Computed values

Q: What does r²SCAN+D3(BJ) give for Te4AsP3Cl4 in P3m1, #156 (remark: doubtful: it relaxed to a cell whose proportions differ from the given one's by over 8%)?
A: The hole effective mass (harmonic mean over directions) is 0.824 m_e, the highest zone-center phonon frequency of the computed cell is 336.0 cm^-1 and the mixing energy relative to TeAsCl and TePCl in the P3m1 structure is -2.225 meV atom⁻¹.

Q: What does PET-OMat-S (machine-learned potential) give for CuPt-type In0.5Al0.5P (under 1.5 GPa pressure)?
A: The volume per atom is 23.0 Å³ per atom.

Task: estimate the DFT-r2SCAN result for ordered Hg0.75Zn0.25S in P-43m, #215 (remark: without LO-TO splitting).
Answer: highest-frequency Γ mode without LO–TO splitting 293 cm^-1

Q: What does DFT-PBEsol give for HfTi2Au in P4/mmm?
A: The c13 is 118.4 GPa, the c33 is 146.1 GPa, the c44 is 88.90 GPa, the isotropic Poisson ratio (VRH) is 0.323, the longitudinal wave speed cL in a polycrystal is 4.289 km/s and the vt (polycrystal) is 2.194 km/s.

Q: What does HISS give for GaNiFeTa in I-4m2, #119?
A: The magnetization M is 0.50 Bohr magnetons per atom.

Q: What does DFT-r2SCAN give for magnesium oxide?
A: The lattice constant a is 4.195 Å, the ρ is 3.627 g/cm^3, the avg. NN distance rNN is 2.097 Å, the distance from magnesium to the closest atom in its first coordination shell is 2.097 Å and the largest Mg–ligand distance in the first coordination shell is 2.097 Å.
Experiment gives it a = 4.211 Å (periclase, powder, from sulfate calcined at 1200-1500 C, 30 nm crystallites) and a density of 3.58 g/cm³ (periclase, 298 K).

Q: What does r²SCAN+SOC give for ZrTi2C3 in Immm, #71?
A: The volume per atom is 11.2 Å³ per atom.

Task: estimate the PBEsol+D3(BJ) result for Mg2SrCs2S4 in C2/m, #12 (ε_biax = -1.6% in the (001) plane).
Answer: E_strain 3.187 meV atom⁻¹ and average in-plane stress (σxx + σyy)/2 (tensile > 0) -1.195 GPa

Task: estimate the DFT-r2SCAN result for NaScAg2Cl6 in R3 (-0.75% biaxial strain in the (0001) plane).
Answer: static dielectric constant κ 8.8

Q: What does DFT-HSE06 give for ZnAgHfMg in F-43m, #216?
A: The bulk modulus B is 94 GPa.

Task: estimate the DFT-PBEsol result for MgCsSb in P4/nmm, #129.
Answer: Debye temperature from elastic wave velocities 170.9 K

Task: estimate the rigid-ion Morse (force field) result for calcium orthostannate in Pbam, #55 (ε_biax = +1.5% in the (001) plane).
Answer: lowest zone-center optical phonon frequency (negative if imaginary) 90.12 cm^-1